At the PBE0-D3(BJ)//ωB97X-D3(BJ) level, the gas-phase reaction GeH3OH + H2O → GeH2(OH)2 + H2 (remark: the same calculation in ωB97M-V missed its lab check on activation energies) shows an activation enthalpy at 298 K relative to the separated reactants on the singlet surface of 148.5 kJ mol⁻¹. At the PBE0-D3(BJ)//ωB97X-D3(BJ) level, the protolytic ligand substitution of Co(CH2CHCH2)(CO)3(g) with HN(CH3)2(g) that produces Co(N(CH3)2)(CO)3(g) and releases CH3CHCH2(g) (remark: the same calculation in ωB97M-V missed its lab check on activation energies) shows an activation enthalpy at 298 K relative to the separated reactants on the singlet surface of 85.9 kJ mol⁻¹. At the CCSD(T)//ωB97X-D3(BJ) level, the reaction of RhCl3 with SiHCl3 to form Rh(SiCl3)Cl2 and HCl in the gas phase (remark: not checked against measurements; a ground state's spin is unsure; its basis overbinds saddles with such heavy atoms, so the barrier is probably too low) shows an activation enthalpy at 298 K relative to the separated reactants on the singlet surface of -74.1 kJ mol⁻¹. At the r2SCAN-D4//ωB97X-D3(BJ) level, the gas-phase ligand exchange SiH3N(CH3)2 + Si(CH3)3(N(CH3)2) → SiH2(N(CH3)2)2 + SiH(CH3)3 (remark: not checked against measurements; part of the path wasn't followed, so the barrier may be higher) shows an activation enthalpy at 298 K relative to the separated reactants on the singlet surface of 97.7 kJ mol⁻¹. At the r2SCAN-D4//ωB97X-D3(BJ) level, the gas-phase reaction Si(CH3)4 + CH3SH → Si(CH3)3(SCH3) + CH4 (remark: the same calculation in ωB97M-V missed its lab check on activation energies) shows an activation enthalpy at 298 K relative to the separated reactants on the singlet surface of 202.9 kJ mol⁻¹. At the ωB97M-V//ωB97X-D3(BJ) level, the gas-phase ligand exchange Sb(N(CH3)2)3 + Si2H6 → SbH(N(CH3)2)2 + CH3N(CH3)SiH2SiH3 (remark: not checked against measurements) shows an activation enthalpy at 298 K relative to the separated reactants on the singlet surface of 52.1 kJ mol⁻¹. At the PBE0-D3(BJ)//ωB97X-D3(BJ) level, the gas-phase abstraction Ti(CH3)Cl3 + Cl → Ti(CH2)Cl3 + HCl (remark: the same calculation in ωB97M-V missed its lab check on activation energies; the saddle lies below the separated products) shows a doublet TS enthalpy relative to isolated reactants (T = 298 K) of -22.3 kJ mol⁻¹. According to PBE0-D3(BJ)//ωB97X-D3(BJ), the gas-phase abstraction Sc(Me-amd)Cp2 + CH3 → Sc(CH3NC(CH2)NCH3)Cp2 + CH4 (Me-amd: N,N'-dimethylacetamidinate) (remark: the same calculation in ωB97M-V missed its lab check on activation energies) has a doublet TS enthalpy relative to isolated reactants (T = 298 K) of 24.8 kJ mol⁻¹. At the PW6B95-D3(BJ)//ωB97X-D3(BJ) level, the gas-phase reaction GeCl3NH2 + NH3 → GeCl2(NH2)2 + HCl (remark: the same calculation in ωB97M-V missed its lab check on activation energies; the saddle lies below the separated products) shows an activation enthalpy at 298 K relative to the separated reactants on the singlet surface of 35.1 kJ mol⁻¹. At the ωB97M-V//ωB97X-D3(BJ) level, the abstraction Al(C2H5)3(g) + NH2(g) → Al(C2H4)(C2H5)2(g) + NH3(g) (remark: this method missed its lab check on activation energies; the saddle lies below the separated products) shows a doublet TS enthalpy relative to isolated reactants (T = 298 K) of -94.5 kJ mol⁻¹. According to ωB97M-V//ωB97X-D3(BJ), the gas-phase protolysis MoCp2Cl2 + CH3OH → Mo(CH3O)CpCl2 + CpH (remark: this method missed its lab check on activation energies; spin-contaminated) has an activation enthalpy at 298 K relative to the separated reactants on the singlet surface of 127.6 kJ mol⁻¹. At the r2SCAN-D4//ωB97X-D3(BJ) level, the metathesis reaction MoF5 + BCl3 → MoClF4 + BCl2F in the gas phase (remark: not checked against measurements) shows a doublet TS enthalpy relative to isolated reactants (T = 298 K) of -19.6 kJ mol⁻¹. According to ωB97M-V//ωB97X-D3(BJ), the gas-phase oxidative addition CuCp + HCl → CuHCpCl (remark: this method missed its lab check on activation energies) has an enthalpy barrier at 298 K with respect to the free reactants on the triplet potential energy surface of 156.1 kJ mol⁻¹. According to PBE0-D3(BJ)//ωB97X-D3(BJ), the gas-phase reaction Ti(CH3)Cl3 + HCOOH → Ti(HCOO)Cl3 + CH4 (remark: the same calculation in ωB97M-V missed its lab check on activation energies) has an activation enthalpy at 298 K relative to the separated reactants on the singlet surface of 16.8 kJ mol⁻¹. According to ωB97M-V//ωB97X-D3(BJ), the gas-phase abstraction TiCpCl3 + SiCl3 → TiCpCl2 + SiCl4 (remark: this method missed its lab check on activation energies) has a doublet TS enthalpy relative to isolated reactants (T = 298 K) of -16.8 kJ mol⁻¹. According to ωB97M-V//ωB97X-D3(BJ), the metathesis reaction RuHCl(CO)3 + SiH4 → RuH2(CO)3 + SiH3Cl in the gas phase (remark: not checked against measurements; the saddle lies below the separated products) has an activation enthalpy at 298 K relative to the separated reactants on the singlet surface of 0.8 kJ mol⁻¹. According to PW6B95-D3(BJ)//ωB97X-D3(BJ), the gas-phase reaction MoO2(acac)2 + C6H5OH → MoO(OC6H5)(acac)2(OH) (second reactant: a molecular model of a phenolic hydroxyl; surface modeled: an oxidised carbon mask, or a resist; acac: acetylacetonate) (remark: not checked against measurements) has an activation enthalpy at 298 K relative to the separated reactants on the singlet surface of 88.5 kJ mol⁻¹. According to PW6B95-D3(BJ)//ωB97X-D3(BJ), the gas-phase ligand exchange InCl3 + Si(CH3)3(N(CH3)2) → In(N(CH3)2)Cl2 + SiCl(CH3)3 (remark: not checked against measurements; the saddle lies below the separated products) has an activation enthalpy at 298 K relative to the separated reactants on the singlet surface of 24.5 kJ mol⁻¹.